First-principles data

With r²SCAN+rVV10, we obtain for the (0 0 1) monoclinic KLi2O3H3 surface (P2_1/m, no. 11) an E_vac − E_VBM of 5.20 eV. With r2SCAN meta-GGA, we obtain for monoclinic SnCu2Se2S (Cc, no. 9) a density of 5.45 g/cm3, a decomposition energy ΔE_d (compound minus competing phases) of 32 meV/atom, a cohesive energy per atom of 3.52 eV per atom and an electronic DOS g(E_F) of 0.01 per eV per atom.